## HfNi4S4 in I-42m
MS0 results
density of states within about 0.2 eV of the Fermi level: 0.849 states/eV per atom